| crystal | space group | functional | average volume per atom [Å^3/atom] |
|---|---|---|---|
| cubic Ge$_{5}$C$_{3}$ | P$\bar{4}$3m | LDA | 14.3 |